Crystal  Method  p-type doping limit above the G0W0 VBM [eV]  n-type doping limit below the G0W0 CBM [eV]
w-aluminium nitride  r2SCAN for the defects, against the other code's G0W0 band edges  0.85  -0.06